Calculations on Ba$_{2}$AgAuO$_{4}$ (C2/m) with hybrid DFT (HSE06) (remark: doubtful: the cell and its end members may not have kept one structure) yield an energy of mixing from BaAuO2 and BaAgO2 in the C2/m structure of 50.00 meV/atom.